Relaxed structures from a DFT study of Al on Ge's site at the perfect screw dislocation in Ge (Fd-3m)

They can include metastable forms and reference structures, such as a clean host or a free molecule. Learned potentials proposed many of the starting structures, and made any amorphous part.

The defect in the dipole's cell (AlGe575, charge -1), relaxed in r2SCAN:
576
Lattice="21.2816 -19.7002 2.0054 20.7081 19.7002 -2.014 0 0 16.0607" pbc="T T T"
Ge 30.173 10.251 -0.999
Ge 27.839 9.478 -0.771
Ge 13.868 6.904 -0.66
Ge 13.872 9.363 -0.725
Ge 25.524 6.194 -0.559
Ge 16.19 10.206 -0.584
Ge 23.176 10.286 -0.565
Ge 16.187 12.666 -0.551
Ge 25.487 13.59 -0.604
Ge 18.555 6.137 -0.488
Ge 20.869 6.982 -0.476
Ge 20.858 9.442 -0.522
Ge 23.166 12.748 -0.513
Ge 18.502 13.509 -0.472
Ge 18.588 3.68 -0.341
Ge 18.475 15.968 -0.337
Ge 20.781 16.824 -0.312
Ge 20.716 19.28 -0.056
Ge 14.191 -0.476 0.05
Ge 16.449 0.378 -0.032
Ge 40.808 0.406 0.003
Ge 5.837 0.472 0.086
Ge 30.085 0.558 0.276
Ge 25.755 -3.662 0.41
Ge 14.115 -2.94 0.374
Ge 5.715 2.921 0.373
Ge 36.061 3.609 0.402
Ge 28.072 -2.813 0.553
Al 33.751 2.743 0.56
Ge 8.048 3.671 0.629
Ge 11.826 -6.297 0.749
Ge 11.836 -3.877 0.669
Ge 8.047 6.15 0.732
Ge 30.463 -6.97 0.869
Ge 31.356 6.965 0.887
Ge 10.361 9.421 1.009
Ge 31.357 9.426 0.956
Ge 9.471 -6.988 1.086
Ge 10.361 6.953 1.091
Ge 32.778 -6.165 1.227
Ge 29 6.274 1.22
Ge 12.698 10.194 1.235
Ge 32.777 -3.686 1.322
Ge 28.992 3.853 1.3
Ge 26.678 10.288 1.289
Ge 26.674 12.757 1.349
Ge 7.063 -2.774 1.44
Ge 12.754 2.798 1.405
Ge 15.052 6.107 1.398
Ge 17.363 9.401 1.442
Ge 24.351 9.471 1.425
Ge 15.015 13.482 1.447
Ge 22.043 6.167 1.539
Ge 17.373 6.942 1.493
Ge 24.359 7.011 1.46
Ge 19.68 10.244 1.485
Ge 19.668 12.702 1.529
Ge 21.982 13.547 1.52
Ge 4.748 -3.641 1.564
Ge 35.112 -2.935 1.589
Ge 26.711 2.922 1.591
Ge 15.072 3.645 1.55
Ge 10.754 -0.568 1.674
Ge 19.762 2.856 1.702
Ge 22.068 3.707 1.679
Ge 21.948 16.005 1.664
Ge 34.97 -0.483 1.834
Ge 26.639 0.458 1.913
Ge 17.543 -0.455 2.037
Ge 24.381 -0.397 1.995
Ge 2.29 0.44 1.989
Ge 12.972 0.369 1.964
Ge 19.844 0.402 1.983
Ge 37.292 0.383 1.98
Ge 6.973 -0.34 2.116
Ge 20.04 -16.838 2.274
Ge 22.345 -15.985 2.297
Ge 22.239 -3.698 2.303
Ge 17.595 -2.912 2.278
Ge 24.544 -2.843 2.347
Ge 37.273 2.839 2.343
Ge 22.32 -13.526 2.434
Ge 19.956 -7 2.44
Ge 22.27 -6.155 2.449
Ge 15.288 -3.758 2.384
Ge 4.545 3.741 2.388
Ge 17.654 -12.761 2.478
Ge 24.634 -12.685 2.51
Ge 17.651 -10.304 2.53
Ge 24.634 -10.224 2.544
Ge 19.966 -9.459 2.485
Ge 15.3 -6.215 2.524
Ge 15.348 -13.628 2.571
Ge 26.957 -6.92 2.619
Ge 10.625 -2.893 2.615
Ge 32.519 3.641 2.648
Ge 12.984 -9.502 2.738
Ge 26.951 -9.379 2.685
Ge 12.987 -7.051 2.743
Ge 29.313 -3.649 2.689
Ge 29.294 -6.123 2.812
Ge 9.201 3.007 2.763
Ge 32.532 6.098 2.826
Ge 30.102 0.611 2.925
Ge 9.103 0.597 3.048
Ge 30.175 10.265 3.021
Ge 33.982 -7.052 3.232
Ge 8.299 -6.13 3.165
Ge 30.194 3.021 3.239
Ge 11.55 6.114 3.17
Ge 8.314 -3.655 3.284
Ge 11.553 3.643 3.314
Ge 27.846 7.017 3.29
Ge 13.866 9.399 3.297
Ge 27.845 9.478 3.277
Ge 31.624 -2.883 3.351
Ge 13.874 6.933 3.363
Ge 16.192 10.213 3.434
Ge 23.173 10.277 3.448
Ge 25.484 13.577 3.397
Ge 18.548 6.129 3.525
Ge 25.524 6.2 3.465
Ge 20.864 6.975 3.534
Ge 20.855 9.434 3.49
Ge 16.182 12.671 3.466
Ge 23.165 12.737 3.498
Ge 18.496 13.517 3.545
Ge 36.283 -3.761 3.587
Ge 3.544 -2.837 3.633
Ge 16.265 2.817 3.618
Ge 25.542 3.741 3.593
Ge 38.589 -2.909 3.693
Ge 23.238 2.893 3.71
Ge 18.577 3.669 3.669
Ge 18.469 15.978 3.682
Ge 20.775 16.827 3.708
Ge 38.529 -0.449 3.927
Ge 27.978 -0.336 3.865
Ge 3.379 -0.392 3.986
Ge 21.007 -0.422 4.022
Ge 16.31 0.37 3.989
Ge 23.29 0.438 3.991
Ge 33.971 0.391 3.99
Ge 40.833 0.403 3.989
Ge 20.692 19.281 3.987
Ge 13.991 -0.491 4.099
Ge 5.637 0.46 4.067
Ge 23.523 -16.807 4.277
Ge 18.875 -16.03 4.328
Ge 18.764 -3.733 4.303
Ge 21.07 -2.878 4.279
Ge 31.759 -0.557 4.291
Ge 18.788 -6.192 4.44
Ge 25.746 -3.639 4.421
Ge 14.112 -2.94 4.388
Ge 5.714 2.923 4.391
Ge 36.059 3.64 4.418
Ge 18.834 -13.568 4.462
Ge 25.808 -13.501 4.52
Ge 21.149 -12.72 4.453
Ge 21.142 -10.259 4.495
Ge 23.46 -9.416 4.536
Ge 16.474 -7.034 4.519
Ge 23.454 -6.953 4.483
Ge 28.062 -2.773 4.537
Ge 14.158 -12.8 4.621
Ge 16.475 -9.494 4.553
Ge 25.774 -6.107 4.58
Ge 11.779 -3.69 4.644
Ge 33.723 2.822 4.568
Ge 28.129 -12.686 4.695
Ge 14.161 -10.344 4.694
Ge 28.131 -10.228 4.708
Ge 11.781 -6.169 4.75
Ge 7.993 3.86 4.685
Ge 8.002 6.28 4.763
Ge 30.468 -6.982 4.889
Ge 31.355 6.96 4.888
Ge 30.459 -9.443 4.964
Ge 10.366 9.431 5.025
Ge 31.352 9.422 4.97
Ge 9.465 -6.969 5.113
Ge 10.357 6.969 5.098
Ge 32.823 -6.291 5.224
Ge 32.832 -3.869 5.298
Ge 29.041 6.153 5.251
Ge 12.694 10.214 5.28
Ge 26.659 10.314 5.303
Ge 7.074 -2.816 5.421
Ge 29.035 3.672 5.358
Ge 15.051 6.089 5.41
Ge 24.344 9.471 5.442
Ge 26.657 12.771 5.369
Ge 12.765 2.759 5.451
Ge 17.372 6.934 5.508
Ge 24.349 7.011 5.477
Ge 17.365 9.396 5.455
Ge 19.683 10.241 5.498
Ge 19.673 12.703 5.54
Ge 15.016 13.488 5.467
Ge 21.99 13.55 5.531
Ge 4.755 -3.662 5.565
Ge 35.112 -2.932 5.592
Ge 26.707 2.923 5.612
Ge 15.081 3.622 5.569
Ge 22.034 6.171 5.553
Ge 9.073 0.55 5.689
Ge 19.754 2.857 5.714
Ge 22.06 3.712 5.691
Ge 21.96 16.011 5.674
Ge 35.182 -0.465 5.908
Ge 26.836 0.473 5.894
Ge 17.536 -0.458 6.002
Ge 6.857 -0.388 5.98
Ge 24.517 -0.388 6.004
Ge 19.819 0.402 5.971
Ge 37.443 0.379 6.002
Ge 12.855 0.324 6.128
Ge 2.286 0.437 6.057
Ge 20.058 -16.843 6.29
Ge 22.36 -15.994 6.312
Ge 22.248 -3.689 6.323
Ge 17.587 -2.913 6.284
Ge 22.328 -13.534 6.447
Ge 15.282 -3.763 6.402
Ge 24.561 -2.835 6.373
Ge 37.27 2.823 6.354
Ge 4.545 3.741 6.402
Ge 17.654 -12.759 6.494
Ge 24.642 -12.69 6.526
Ge 17.649 -10.299 6.546
Ge 19.967 -9.455 6.502
Ge 19.96 -6.996 6.459
Ge 15.299 -6.221 6.53
Ge 22.276 -6.149 6.467
Ge 15.335 -13.599 6.595
Ge 24.634 -10.231 6.559
Ge 26.952 -6.949 6.627
Ge 9.203 2.874 6.63
Ge 12.977 -9.5 6.72
Ge 26.959 -9.415 6.693
Ge 12.977 -7.04 6.706
Ge 29.273 -3.656 6.674
Ge 32.513 3.636 6.715
Ge 29.275 -6.128 6.82
Ge 10.627 -3.021 6.778
Ge 32.519 6.112 6.834
Ge 31.721 -0.606 6.935
Ge 30.171 10.256 7.033
Ge 10.726 -0.612 7.062
Ge 8.278 -6.126 7.191
Ge 31.625 -3.017 7.222
Ge 11.53 6.109 7.176
Ge 33.976 -7.028 7.297
Ge 8.275 -3.656 7.333
Ge 11.513 3.635 7.297
Ge 27.835 7.03 7.257
Ge 13.873 9.362 7.303
Ge 27.836 9.481 7.262
Ge 30.199 2.881 7.385
Ge 13.868 6.904 7.37
Ge 16.19 10.205 7.445
Ge 25.487 13.591 7.426
Ge 18.555 6.137 7.543
Ge 25.522 6.195 7.473
Ge 20.857 9.442 7.509
Ge 23.175 10.286 7.466
Ge 16.188 12.665 7.476
Ge 23.166 12.748 7.517
Ge 36.276 -3.754 7.598
Ge 3.566 -2.841 7.638
Ge 16.282 2.825 7.644
Ge 25.534 3.737 7.615
Ge 20.869 6.982 7.554
Ge 18.502 13.509 7.557
Ge 38.581 -2.907 7.718
Ge 23.227 2.892 7.717
Ge 18.587 3.679 7.689
Ge 18.475 15.968 7.693
Ge 20.781 16.823 7.717
Ge 33.852 0.328 7.867
Ge 38.527 -0.454 8.001
Ge 3.519 -0.392 8.007
Ge 20.983 -0.422 8.01
Ge 27.856 -0.384 8.03
Ge 16.448 0.378 7.998
Ge 23.283 0.435 7.957
Ge 40.81 0.405 8.033
Ge 20.716 19.279 7.974
Ge 14.19 -0.476 8.08
Ge 5.838 0.472 8.115
Ge 23.52 -16.805 8.306
Ge 18.87 -16.023 8.327
Ge 18.756 -3.728 8.315
Ge 21.062 -2.877 8.29
Ge 30.074 0.553 8.321
Ge 25.753 -3.662 8.44
Ge 14.115 -2.94 8.404
Ge 5.718 2.921 8.404
Ge 36.073 3.621 8.431
Ge 18.838 -13.565 8.473
Ge 25.811 -13.501 8.545
Ge 21.152 -12.722 8.462
Ge 21.142 -10.263 8.507
Ge 23.459 -9.42 8.55
Ge 16.464 -7.033 8.536
Ge 23.452 -6.961 8.499
Ge 18.78 -6.188 8.454
Ge 14.146 -12.78 8.645
Ge 16.47 -9.493 8.57
Ge 25.772 -6.124 8.592
Ge 28.071 -2.814 8.585
Ge 33.755 2.76 8.559
Ge 14.143 -10.311 8.708
Ge 11.835 -3.877 8.699
Ge 8.05 3.671 8.659
Ge 28.124 -12.664 8.762
Ge 28.127 -10.21 8.755
Ge 11.825 -6.297 8.779
Ge 8.047 6.15 8.762
Ge 30.463 -6.969 8.899
Ge 31.351 6.97 8.915
Ge 30.464 -9.436 8.98
Ge 10.361 9.42 9.039
Ge 31.356 9.432 8.987
Ge 9.47 -6.985 9.119
Ge 10.361 6.953 9.12
Ge 32.778 -6.165 9.255
Ge 28.991 3.857 9.334
Ge 28.997 6.278 9.251
Ge 12.698 10.193 9.264
Ge 26.676 10.291 9.32
Ge 32.776 -3.686 9.356
Ge 12.754 2.798 9.435
Ge 15.052 6.107 9.428
Ge 26.673 12.76 9.38
Ge 7.063 -2.773 9.47
Ge 17.372 6.942 9.523
Ge 24.356 7.012 9.491
Ge 17.362 9.402 9.471
Ge 24.349 9.472 9.456
Ge 19.679 10.244 9.515
Ge 15.015 13.48 9.471
Ge 21.981 13.547 9.55
Ge 4.749 -3.64 9.594
Ge 35.109 -2.934 9.613
Ge 26.709 2.922 9.624
Ge 15.072 3.645 9.581
Ge 22.041 6.167 9.57
Ge 19.668 12.703 9.559
Ge 10.754 -0.567 9.704
Ge 19.76 2.856 9.733
Ge 22.064 3.707 9.709
Ge 21.948 16.005 9.694
Ge 34.979 -0.485 9.904
Ge 26.637 0.457 9.947
Ge 24.378 -0.397 10.026
Ge 2.29 0.439 10.018
Ge 12.972 0.37 9.994
Ge 19.843 0.402 10.014
Ge 37.3 0.375 10.014
Ge 17.542 -0.455 10.067
Ge 6.973 -0.339 10.146
Ge 20.037 -16.839 10.304
Ge 22.344 -15.985 10.327
Ge 22.237 -3.7 10.334
Ge 17.595 -2.913 10.309
Ge 15.287 -3.758 10.414
Ge 24.542 -2.844 10.378
Ge 37.251 2.824 10.393
Ge 4.545 3.74 10.416
Ge 22.319 -13.527 10.464
Ge 17.653 -12.77 10.508
Ge 24.634 -12.686 10.541
Ge 19.963 -9.464 10.515
Ge 19.953 -7.004 10.47
Ge 22.268 -6.158 10.479
Ge 15.331 -13.61 10.602
Ge 17.645 -10.308 10.56
Ge 24.633 -10.225 10.574
Ge 26.956 -6.922 10.65
Ge 15.3 -6.215 10.555
Ge 10.625 -2.892 10.645
Ge 26.95 -9.38 10.715
Ge 29.312 -3.652 10.721
Ge 32.556 3.634 10.695
Ge 12.984 -9.5 10.769
Ge 12.987 -7.049 10.774
Ge 29.293 -6.125 10.843
Ge 9.202 3.007 10.794
Ge 32.542 6.106 10.841
Ge 30.104 0.595 10.966
Ge 30.172 10.272 11.049
Ge 9.103 0.597 11.078
Ge 8.297 -6.125 11.195
Ge 11.55 6.115 11.2
Ge 33.981 -7.054 11.261
Ge 8.313 -3.651 11.315
Ge 30.201 3.005 11.255
Ge 11.554 3.643 11.345
Ge 27.845 7.019 11.324
Ge 13.865 9.399 11.327
Ge 27.843 9.48 11.306
Ge 31.622 -2.889 11.385
Ge 13.874 6.933 11.393
Ge 25.482 13.579 11.428
Ge 25.522 6.201 11.495
Ge 20.854 9.435 11.52
Ge 16.191 10.215 11.463
Ge 23.172 10.278 11.479
Ge 16.18 12.673 11.495
Ge 23.164 12.738 11.529
Ge 36.283 -3.765 11.614
Ge 16.264 2.817 11.648
Ge 25.538 3.742 11.624
Ge 18.547 6.13 11.555
Ge 20.863 6.976 11.565
Ge 18.495 13.518 11.575
Ge 38.588 -2.91 11.723
Ge 3.543 -2.836 11.663
Ge 23.235 2.893 11.739
Ge 18.576 3.669 11.7
Ge 18.468 15.978 11.714
Ge 20.774 16.828 11.738
Ge 27.973 -0.341 11.899
Ge 38.531 -0.452 11.968
Ge 3.378 -0.392 12.016
Ge 16.31 0.37 12.019
Ge 23.289 0.438 12.023
Ge 33.969 0.375 12.043
Ge 40.834 0.402 12.019
Ge 20.691 19.282 12.019
Ge 13.991 -0.491 12.13
Ge 21.007 -0.423 12.053
Ge 5.636 0.46 12.098
Ge 23.523 -16.808 12.305
Ge 18.859 -16.031 12.349
Ge 18.764 -3.734 12.334
Ge 21.07 -2.878 12.31
Ge 31.755 -0.572 12.339
Ge 14.113 -2.939 12.419
Ge 5.713 2.923 12.421
Ge 18.829 -13.57 12.495
Ge 21.146 -12.724 12.483
Ge 21.139 -10.262 12.525
Ge 16.474 -7.034 12.549
Ge 23.452 -6.956 12.513
Ge 18.788 -6.192 12.471
Ge 25.744 -3.642 12.452
Ge 36.062 3.634 12.471
Ge 25.807 -13.503 12.551
Ge 16.477 -9.494 12.585
Ge 23.458 -9.419 12.566
Ge 25.772 -6.11 12.61
Ge 28.06 -2.779 12.57
Ge 33.733 2.803 12.619
Ge 14.164 -12.793 12.663
Ge 28.128 -12.688 12.725
Ge 14.161 -10.337 12.727
Ge 28.129 -10.23 12.739
Ge 11.779 -3.689 12.675
Ge 7.992 3.86 12.715
Ge 11.78 -6.168 12.781
Ge 8.002 6.28 12.793
Ge 30.466 -6.987 12.921
Ge 31.355 6.963 12.916
Ge 30.458 -9.447 12.994
Ge 31.351 9.424 12.99
Ge 9.463 -6.963 13.141
Ge 10.357 6.969 13.129
Ge 10.365 9.429 13.056
Ge 32.821 -6.299 13.253
Ge 32.831 -3.881 13.33
Ge 29.044 6.148 13.278
Ge 12.694 10.213 13.311
Ge 26.659 10.315 13.334
Ge 29.045 3.667 13.389
Ge 15.051 6.091 13.441
Ge 26.657 12.771 13.399
Ge 7.073 -2.815 13.452
Ge 12.765 2.76 13.482
Ge 17.371 6.936 13.539
Ge 24.349 7.011 13.507
Ge 17.363 9.398 13.485
Ge 24.344 9.471 13.472
Ge 19.682 10.242 13.529
Ge 15.016 13.486 13.5
Ge 4.754 -3.661 13.596
Ge 35.115 -2.948 13.618
Ge 26.71 2.923 13.636
Ge 15.081 3.623 13.6
Ge 22.034 6.171 13.583
Ge 19.672 12.703 13.57
Ge 21.989 13.55 13.562
Ge 9.072 0.551 13.719
Ge 19.754 2.858 13.744
Ge 22.059 3.712 13.72
Ge 21.959 16.011 13.705
Ge 26.837 0.474 13.929
Ge 17.537 -0.458 14.032
Ge 35.186 -0.497 13.95
Ge 6.856 -0.387 14.011
Ge 24.518 -0.389 14.035
Ge 19.82 0.402 14.001
Ge 37.437 0.381 14.036
Ge 2.285 0.436 14.087
Ge 12.855 0.325 14.159
Ge 20.05 -16.844 14.313
Ge 22.354 -15.996 14.335
Ge 17.587 -2.913 14.315
Ge 15.283 -3.763 14.432
Ge 22.249 -3.69 14.353
Ge 24.561 -2.836 14.404
Ge 37.282 2.828 14.41
Ge 4.541 3.74 14.43
Ge 22.325 -13.536 14.477
Ge 17.652 -12.762 14.529
Ge 19.966 -9.457 14.534
Ge 19.959 -6.997 14.489
Ge 22.275 -6.15 14.497
Ge 15.333 -13.603 14.637
Ge 24.64 -12.694 14.555
Ge 17.648 -10.301 14.579
Ge 24.63 -10.236 14.589
Ge 15.3 -6.22 14.561
Ge 26.955 -9.421 14.723
Ge 12.978 -7.039 14.737
Ge 26.947 -6.957 14.657
Ge 29.266 -3.672 14.704
Ge 9.202 2.874 14.661
Ge 12.978 -9.499 14.754
Ge 10.627 -3.021 14.809
Ge 32.536 3.644 14.762
Ge 29.267 -6.139 14.851
Ge 32.51 6.106 14.855
Ge 31.737 -0.637 14.977
Ge 10.726 -0.612 15.093
Ge 8.277 -6.125 15.222
Ge 31.612 -3.037 15.249
Ge 11.53 6.109 15.208
Ge 33.976 -7.03 15.329
Ge 11.513 3.635 15.328
Ge 27.838 7.026 15.286
Ge 8.275 -3.656 15.363
Ge 30.217 2.893 15.41
Ge 36.276 -3.758 15.632
Ge 25.536 3.736 15.642
Ge 38.58 -2.907 15.749
Ge 3.565 -2.84 15.669
Ge 16.283 2.825 15.675
Ge 23.229 2.892 15.745
Ge 33.854 0.348 15.848
Ge 38.525 -0.453 16.033
Ge 3.518 -0.391 16.038
Ge 20.984 -0.422 16.04
Ge 23.285 0.435 15.987
Ge 27.866 -0.381 16.061
Ge 23.515 -16.805 16.333
Ge 18.757 -3.728 16.345
Ge 21.063 -2.876 16.32
Ge 18.875 -16.026 16.353
Ge 18.839 -13.567 16.507
Ge 21.151 -12.722 16.493
Ge 21.143 -10.263 16.538
Ge 23.452 -6.961 16.53
Ge 18.78 -6.188 16.485
Ge 25.809 -13.502 16.575
Ge 16.471 -9.493 16.602
Ge 23.459 -9.42 16.58
Ge 16.465 -7.033 16.566
Ge 25.772 -6.125 16.622
Ge 14.142 -12.785 16.688
Ge 14.145 -10.317 16.74
Ge 28.123 -12.665 16.792
Ge 28.126 -10.212 16.785
Ge 30.463 -9.437 17.011
